Simulation summary

RPBE on r2SCAN geometries gives Re impurity in zirconium carbide [#225] (rich limits set by the pure elements or spontaneous vacancies, ignoring other compounds) (remark: the same calculation in r2SCAN missed its lab check; this route is in doubt) a Q (V_Zr mechanism, equilibrium, Zr-rich, from the most stable site) of 10.21 eV and a C-rich equilibrium activation enthalpy of diffusion via V_Zr, with its most stable site as the zero of energy of 9.34 eV.
transition-state theory with Eckart tunneling on ωB97M-V//ωB97X-D3(BJ) predicts that the gas-phase insertion SiHCl3 + GeH2 → GeH2ClSiHCl2 (remark: this method missed its lab check on rates; may be far slower at low pressure) has a high-pressure-limit log₁₀(reaction efficiency per collision) at 100 °C of -6.4, a high-pressure-limit log₁₀(reaction efficiency per collision) at 200 °C of -6.0, a high-pressure-limit log₁₀(reaction efficiency per collision) at 300 °C of -5.8 and a high-pressure-limit log₁₀(reaction efficiency per collision) at 400 °C of -5.5.
HSE06 on r2SCAN geometries predicts that an O atom (bonded to 2 In and 1 Ga; 2.96 Å from the defect) at an O vacancy (charge +2; the missing O was bonded to 3 Ga; nearest metals Ga at 2.1 Å, Ga at 2.5 Å, Ga at 2.8 Å, Ga at 3.1 Å and Ga at 3.2 Å) in amorphous In-Ga-O with In:Ga = 1:5 (remark: such values missed their lab check; a learned potential made the glass; the sign means little, as η is near 1) has a ¹⁷O QCC (C_Q) of 4.69 MHz.
DFT-r2SCAN predicts that an O atom (bonded to 2 In and 1 Ga; 2.85 Å from the defect) at interstitial H (charge -1; as H on metal; nearest metals In at 1.8 Å, In at 2.0 Å, Ga at 2.4 Å, Ga at 3.3 Å and Ga at 3.6 Å) in amorphous In-Ga-O with In:Ga = 2:1 (remark: not checked against measurements; a learned potential made the glass; usually not the lowest form at this charge; without the cell's charged background, about 0.2 eV higher per unit of positive charge; with the core hole its sign may differ) has an initial-state O 1s binding energy relative to the average for oxygen in the defect-free film of -0.40 eV and an initial-state ΔBE(O 1s) vs. the same atom without the defect of -0.14 eV.
DD-PBE0 on HSE06 geometries predicts that a nearest-neighbor Be$_{Ga}$–Si$_{Ga}$ pair in beta-gallium(III) oxide [#12] (charge +1, spin 1/2, on the Ga site with 4 O at a mean 1.84 Å and the Ga site with 4 O at a mean 1.84 Å, about Cs symmetry, nucleus: Ga with 4 O at 1.83 to 1.89 Å, 4.37 Å from the atom with the most spin) has an e²qQ/h for ⁶⁹Ga of 20.2 MHz and an atomic spin population (Voronoi partitioning) of 0.000 electrons.
LAK on r2SCAN geometries gives an In atom (bonded to 5 O at 2.07 to 2.57 Å) in amorphous phase of In-Ga-Zn-O with 3:1:1 cation stoichiometry (defect-free, quenched sample 7) (remark: such values missed their lab check, which had only other elements; a learned potential made the glass) a ¹¹⁵In quadrupolar coupling constant C_Q of 215 MHz.
rev-vdW-DF2 predicts that TiBr adsorbed on Si/Ti-terminated C54-TiSi2(131) (axes a < b < c) (remark: this method missed its lab check) has a formation energy relative to Ti(s), HBr(g) and H$_2$(g) of -2.45 eV.
DFT-HSE06 gives an Ir$_{Si}$ center in 4H-silicon carbide (4H polytype, charge 0, spin 1/2, on the hexagonal site of Si, about Cs symmetry, nucleus: Si with 4 C at 1.88 to 1.90 Å, 3.1 Å from the atom with the most spin, mean of 2 alike) (remark: the isotropic part lacks core polarization) a ²⁹Si HFC A$_{xx}$ (principal value of smallest magnitude) of -11.1 MHz, a middle principal silicon-29 HFC value by magnitude of -11.5 MHz and a silicon-29 hyperfine interaction along the principal axis of strongest coupling of -13.7 MHz.
HSE06 on r2SCAN geometries gives an O atom (neighbours Ga at 1.79 Å (which has 4 O), Zn at 1.96 Å (4 O), Zn at 1.98 Å (3 O); 2.68 Å from the defect) at an O vacancy holding one H (charge 0; as H on metal; the missing O was bonded to 1 Ga and 3 Zn; nearest metals Zn at 1.9 Å, Zn at 2.1 Å, Ga at 2.1 Å, Zn at 3.0 Å and Ga at 3.3 Å) in amorphous Ga-Zn-O with Ga:Zn = 1:1 (remark: not checked against measurements; a learned potential made the glass; the structure isn't a minimum in HSE06; it may ionize in a larger cell; this form is never the stable one in HSE06) a ¹⁷O Fermi contact term of -44.2 MHz, a principal ¹⁷O hyperfine coupling constant of smallest magnitude of -39.4 MHz, a ¹⁷O hyperfine tensor eigenvalue of second-largest magnitude of -40.1 MHz and a ¹⁷O hyperfine principal value (largest in magnitude) of -53.0 MHz.
DFT-r2SCAN gives a Zn atom (bonded to 4 O; 3.55 Å from the defect) at interstitial H (charge -1; as a hydroxyl; nearest metals Ga at 2.4 Å, Zn at 2.5 Å, In at 2.6 Å, Zn at 2.8 Å and Zn at 2.8 Å) in amorphous In-Ga-Zn oxide (In:Ga:Zn = 1:3:2) (remark: such values missed their lab check; a learned potential made the glass; metals trap two of the electrons, and in HSE06 such forms are almost never as stable as charge +1) a QCC C_Q for Zn-67 of 18.6 MHz and an EFG asymmetry parameter η of 0.58.
PBEsol on r2SCAN geometries gives a single Mn impurity in OSG (SiCOH) with a CH3/Si ratio of 1 (charge 0, mean over cells) (remark: not checked against measurements; the glass is a bond-switching model; an electronic state is unsure) a barrier for 10 Å migration out of its deepest site of 1.98 eV.
PBEsol on HSE06 geometries gives a nearest-neighbor Al$_{Si}$–P$_{Si}$ pair in hafnium silicate [#141] (charge -1, spin 1/2, about C1 symmetry, nucleus: O with 1 P at 1.60 Å and 2 Hf at 2.20 to 2.33 Å, 1.6 Å from the atom with the most spin) (remark: this charge is never the stable one) a ¹⁷O Fermi contact term of -23.3 MHz, a ¹⁷O dipolar hyperfine coupling T (A∥ = a$_{iso}$ + 2T) of -4.46 MHz, a ¹⁷O nuclear quadrupole coupling e²Qq/h of -5.53 MHz and an atomic spin population (Voronoi partitioning) of 0.031 electrons.
DFT-PBEsol predicts that the band of the Si-N stretch of N bonded to three Al and Si (mixed with the symmetric Al-N stretch of N bonded to three Al and Si; skeletal bend at Al bonded to four N; one mode per cell) at the reacting site after the step SiMe3(NMe2) → SiMe3* + NMe2* on bare AlN(10-10) (0.9 nm² cell) (remark: not checked against measurements; the product may have lower forms) has an IR intensity per cell with the field normal to the surface of 43 km/mol.
DFT-r2SCAN predicts that the recoil ejection of GeH from the surface of Si$_{0.5}$Ge$_{0.5}$(100)-2×1 passivated with one hydrogen atom per dimer atom (kick along the outward normal to the group GeH as a whole, which has 3 Ge-Si bonds to the surface and whose Ge lies 1.49 Å below the highest atom, 1.22 nm² cell at 0 K) (remark: not checked against measurements) has an unrelaxed removal energy of neutral GeH (all atoms fixed) of 6.43 eV.
rev-vdW-DF2 gives the band of the umbrella of CH3 bonded to Si (3 modes per cell) at the reacting site before the step O-SiMe3* + AlMe2(OiPr) → O-AlMe(OiPr)* + SiMe4 (earlier: SiMe3(NMe2) binds at O-H and loses NMe2 as HNMe2) on α-cristobalite SiO2(101) with 4.9 single silanols per nm² (1.6 nm² cell) (remark: such values missed their lab check in r2SCAN+rVV10) a harmonic vibrational frequency (intensity-weighted average) of 1243 cm-1.
optB86b-vdW on r2SCAN geometries gives vacancy-assisted Cr migration in trinickel silicide [#221] (on Ni's site, paired with a vacancy of Ni) (remark: not checked against measurements) a binding energy of the solute–vacancy pair (positive values mean binding) of 0.00 eV.
DFT-PBEsol predicts that W diffusion along the (10-11)[1-210] symmetric tilt grain boundary in hcp Ru (remark: the same calculation in r2SCAN missed its lab check) has a relative energy of substitutional W, referenced to the most stable W state there of 0.00 eV and a relative stability of the W_Ru–V_Ru pair (energy above the most stable W state there) of 2.16 eV.
transition-state theory on HSE06//r2SCAN+rVV10 with r2SCAN+rVV10's prefactor gives an adsorbed H monomer on ML 1T-SnS$_2$ (remark: the same calculation in r2SCAN+rVV10 missed its lab check on barriers; the program warned about an electronic state; may depend on the cell and k-mesh) a hopping rate per path in the easiest direction at 25 °C of 9.9e+06 s⁻¹, a hopping rate per path in the easiest direction at 100 °C of 1.5e+08 s⁻¹, a hopping rate per path in the easiest direction at 250 °C of 3.6e+09 s⁻¹ and a hopping rate per path in the easiest direction at 400 °C of 2.1e+10 s⁻¹.
PBEsol (partly with r2SCAN force constants) + T-matrix and Boltzmann transport gives an Y$_{In}$ center in wurtzite indium nitride (neutral, averaged over directions) (remark: the same calculation in r2SCAN missed its lab check; the host's gap nearly or wholly closes in this functional) a lattice thermal conductivity (LTC) with 1 × 10^17 defects/cm^3 at T = 300 K of 112 W/(m K), a phonon thermal conductivity at 300 K and a defect density of 1 × 10¹⁸ cm⁻³ of 112 W/(m K), a lattice thermal conductivity κ$_l$ (300 K, 1e19 defects/cm³) of 107 W/(m K), a κ$_L$ at 300 K with 1 × 10²⁰ defects/cm³ of 83.7 W/(m K) and a lattice thermal conductivity (LTC) with 1 × 10^21 defects/cm^3 at T = 300 K of 37.8 W/(m K).
HSE06 on r2SCAN geometries gives an O atom (bonded to 2 In and 1 Zn; 2.72 Å from the defect) at an O vacancy holding two H (charge 0; as two H on metals; the missing O was bonded to 2 In, 1 Ga and 1 Zn; nearest metals In at 2.0 Å, In at 2.2 Å, Ga at 2.3 Å, Zn at 2.8 Å and Ga at 3.3 Å) in amorphous phase of In-Ga-Zn-O with 3:1:2 cation stoichiometry (remark: such values missed their lab check; a learned potential made the glass; includes a lasting rearrangement of the glass) a ¹⁷O QCC (C_Q) of 5.05 MHz.
rev-vdW-DF2 gives HCO adsorbed on Mo(321) precovered with 3.0 (CH3)3CN per nm² (1.67 nm² cell) (remark: the layer has a lower arrangement that the search missed; the search may have missed a lower arrangement of the layer) a shortest C–Mo bond length between adsorbate and surface of 2.14 Å, a shortest H–Mo bond length between adsorbate and surface of 2.07 Å, a shortest O–Mo bond length between adsorbate and surface of 2.11 Å, an internal C-H bond length of the adsorbate of 1.16 Å and an internal C-O bond length of the adsorbate of 1.41 Å.
r2SCAN+rVV10 gives polar orthorhombic (Pca21) Hf$_{0.5}$Zr$_{0.5}$O$_2$ with Ti on 12.5% of the cation sites ((111) film at 0% biaxial strain, one quasi-random Hf14Zr14Ti4O64 cell, uniform polarization reversal with oxygen crossing the cation planes, through Pbcm) an anion switching displacement relative to the cations (mean) of 0.707 Å and a path-averaged Z* per anion of -2.03 e.
DD-PBE0 on HSE06 geometries gives an Y$_{Ge}$ center in argutite (germania) (charge +1, spin 1, about C2v symmetry, nucleus: Y with 8 O at 2.04 to 2.85 Å, part of the defect, 2.32 Å from the atom with the most spin) (remark: the isotropic part lacks core polarization) an isotropic part of the ⁸⁹Y hyperfine tensor of 4.32 MHz and an axial component b of the ⁸⁹Y hyperfine tensor (where A∥ = a + 2b) of -0.06 MHz.
optB88-vdW//rev-vdW-DF2 predicts that Ti(CH$_3$)Cl$_3$ on Al-terminated Al$_3$Ti(110) with 5.7 preadsorbed C$_2$H$_5$ per nm² (1.4 nm² cell) (remark: the same calculation in rev-vdW-DF2 missed its lab check on clean surfaces; an adsorbed state may be short-lived) has an adsorption energy E$_{ads}$ (negative = bound) of -0.52 eV.
rev-vdW-DF2 predicts that NH$_2$ adsorbates on θ-CuAl$_2$(101) with Al/Cu termination (1.41 nm² cell) (remark: not checked against measurements; at best metastable in rev-vdW-DF2; may be far too high, as forms that rebuild the surface were set aside) has an E$_{form}$ per adsorbate (mean, 11.4 nm⁻², reference states NH$_3$(g), H$_2$(g)) of -0.57 eV and an E$_{form}$ per adsorbate (mean, 12.8 nm⁻², reference states NH$_3$(g), H$_2$(g)) of -0.39 eV.
PBEsol + transition-state theory with r2SCAN vibrations predicts that a V$_{Ir}$ center in iridium monosilicide [#62] (remark: the same calculation in r2SCAN missed its lab check on diffusion in compounds; the perfect crystal would probably distort at 0 K; a lower path may exist; the crystal distorts easily, so it may depend on the cell; an unusually small prefactor, for which the harmonic approximation is untested) has a log10 of the defect diffusion coefficient along the b axis in cm²/s at 300 °C of -29.4.
HSE06//r2SCAN+rVV10 predicts that initially bare rutile TiO2(110), after replacing 2.6 O per nm² by S (1.15 nm² cell) (remark: sensitive to the slab's thickness) has a ΔV$_{vac}$ relative to the unmodified surface, referenced to the bulk-like potential in the slab interior of 0.30 eV.
rev-vdW-DF2 predicts that the band of the bend of OH bonded to two Hf (the higher in wavenumber of 2 such; one mode per cell) at the reacting site before the step O-HfCl3* + H2O → O-HfCl2(OH)* + HCl (earlier: HfCl4 binds at O-H and loses Cl as HCl) on hydroxylated ($\bar{1}$11) surface of monoclinic HfO$_2$ with 2.3 terminal OH/nm² and 2.3 bridging OH/nm² (1.3 nm² cell) (remark: such values missed their lab check in r2SCAN+rVV10) has a harm. freq. of 763 cm-1.
DD-r2SCAN gives Bi on Si's site next to Sb on Si's site in diamond cubic Si [Fd-3m] (net spin 0 μB at charge +2 and 1 μB at charge +1) (remark: the pair isn't bound at some charges; such values missed their lab check) a reorganization energy in charge state +2, from the optimized geometry of charge state +1 of 0.04 eV, a Huang–Rhys factor in charge state +2, starting from the geometry of charge state +1 of 2.4, an effective phonon frequency ħΩ for charge state +2 in the +2/+1 configuration coordinate diagram of 15 meV, a reorganization energy in charge state +1, from the optimized geometry of charge state +2 of 0.03 eV, a Huang–Rhys factor in charge state +1, starting from the geometry of charge state +2 of 2.2 and an effective phonon frequency ħΩ for charge state +1 in the +2/+1 configuration coordinate diagram of 14 meV.
LDA + Kubo-Greenwood on PBEsol geometries predicts that germanium atoms randomly occupying copper lattice sites in copper [#225] (12.0 per 100 lattice sites, atoms at rest, averaged over directions) has a ρ$_{res}$ of 27.1 uOhm cm and a specific residual resistivity of the defects ρ$_0$/c of 2.3 μΩ cm per % of sites.
PBEsol ΔSCF on r2SCAN+rVV10 geometries predicts that a C atom (bonded to 3 H and O; one of 4 alike) of intact adsorbed Hf(OMe)4 on monoclinic ZrO$_2$($\bar{1}$11) hydroxylated to 4.5 bridged OH groups/nm² (coverage 0.75 per nm²) (remark: its lab check passed, but had no case like this; a bond of the surface opens) has a C 1s binding energy (referenced to the vacuum level of the adsorbate-free surface, calibrated to one measured line) of 291.24 eV.
DFT-HSE06 predicts that Cd on Ga's site next to Sn on Ga's site in wurtzite GaN [P63mc] (in its lowest form at each charge) (remark: a charge isn't stable at this strain; not checked against measurements) has a change in defect formation energy at -2% biaxial strain in the (001) plane for charge state +1, with the Fermi level at the VBM of 774 meV.